reaction Ir(hfac)(CO)2* + O* → Ir(CO)2* + CF3C(O)2CHC(CF3)O* on Ir(211), hfac: hexafluoroacetylacetonate by harmonic transition-state theory on r2SCAN+rVV10//rev-vdW-DF2 (remark: the same calculation in rev-vdW-DF2 missed its lab check on barriers; the path may rise further; only an estimate, as no saddle converged) -> log10 k_fwd (s⁻¹ per site, unit coverages) at 200 °C -5.8, log10 k_fwd (s⁻¹ per site, unit coverages) at 300 °C -2.3, log10 k_fwd (s⁻¹ per site, unit coverages) at 400 °C 0.1, lg(k_rev/s⁻¹) at 300 °C, site-normalised, unit coverages 0.8
CCHC(C)O* dissociation into CCHCO* and C* on Ru(10-15) by harmonic transition-state theory on RPBE//rev-vdW-DF2 -> log10(k_f/s⁻¹) at 200 °C -0.7, log10(k_f/s⁻¹) at 300 °C 1.8, log10(k_f/s⁻¹) at 400 °C 3.4, lg(k_rev/s⁻¹) at 300 °C, site-normalised, unit coverages 3.1